DFT results

Crystal  Symmetry  System  Theory  Remark  Result
trigonal Co$_{8}$NiAg  P3m1  -  r²SCAN+rVV10  -  DOS within ~0.4 eV of E$_{F}$ 0.678 states/eV per atom; degree of spin polarisation around E$_{F}$ -61.34 %; maximum local spin moment 1.929 μB
ReB2-type tungsten diboride (10-10)  -  10.1-Å-thick slab  r2SCAN  -  γ$_{surf}$ 3.3 J/m2
Ag2Te2Se  C2/m  (100) surface, 6.9 Å film  r2SCAN  -  DOS within ~0.2 eV of E$_{F}$ 0.636 states/eV per atom
HfV2WO10  P4  neutral O interstitial, 28-atom cell, from the pure elements  mBEEF  doubtful: it includes the strain energy of another functional's geometry  ΔE$_{f}$ 0.4 eV
LaScB2O6  R-3  Ba substituting for La, 1 in 4  PBEsol  -  total spin magnetic moment of the cell 0.998 μB; maximum local spin moment 0.060 μB
orthorhombic Be$_{2}$PN$_{3}$  Cmc2$_{1}$  Sn replacing P, site fraction 1/6  PBEsol  doubtful  total spin magnetic moment of the cell 0.207 μB; maximum local spin moment 0.025 μB
Ti3Mo  Fm-3m  -  MN15-L  doubtful  magnetization M 1.1 Bohr magnetons per atom
triclinic Gd$_{2}$Co$_{2}$BC$_{3}$  P1  -  PET-OMat-S (machine-learned potential)  -  Hill-averaged shear modulus G$_{H}$ 70.30 GPa; modulus of elasticity (Hill average) 182.6 GPa; highest Γ-point phonon frequency of the simulation cell 1257 1/cm; alloy formation enthalpy from the Cc parent compounds GdCoC$_{2}$ and GdCoB$_{2}$ -16.03 meV/atom; Hill-averaged Poisson ratio 0.298; v$_{L}$ (polycrystal) 5.611 km/s
θ-TaN  P-6m2  -  vdW-DF-cx  -  DOS within ~0.4 eV of E$_{F}$ 0.065 states/eV per atom
monoclinic NaMn$_{3}$O$_{6}$ (010)  C2/m  8.4-Å-thick slab  r2SCAN  -  γ$_{surf}$ 1.0 J/m2
rhombohedral Zr$_{3}$NbC$_{2}$N$_{2}$  R-3m  W replacing Nb, site fraction 1/4  r²SCAN+SOC  -  DOS within ~0.4 eV of E$_{F}$ 0.298 states/eV per atom
Mg8Bi  I4/mmm  (100) surface, 4.9 Å film  WC  doubtful  DOS within ~0.2 eV of E$_{F}$ 0.628 states/eV per atom
CaLa2ZrO6  P21/c  (010) surface, 9.0 Å film  MACE-MPA-0 (machine-learned potential)  -  γ$_{surf}$ 0.9 J/m2
trigonal BaRhBiO$_{6}$  P312  neutral Rh interstitial, periodic cell with 27 atoms  vdW-DF2  -  total spin magnetic moment of the cell 3 μB; maximum local spin moment 0.536 μB
monoclinic In$_{3}$Al$_{2}$AsSb$_{4}$  C2  neutral Al interstitial, relative to the pure elements, supercell of 30 atoms  r2SCAN  -  ΔE$_{f}$ 2.7 eV
tetragonal CoPd$_{2}$ (001)  I4/mmm  11.1-Å-thick slab  PBEsol  -  calculated energy gap 0.0 eV